DFT results

compound & symmetry & functional & density of states within about 0.2 eV of the Fermi level [states/eV per atom] \\
\hline
ordered Sn$_{1.5}$Si$_{1.5}$Pb$_2$ & Imm2 & DFT (r2SCAN) & 0.172 \\
A15 AuTa$_3$ & Pm-3n & DFT (LDA) & 1.355 \\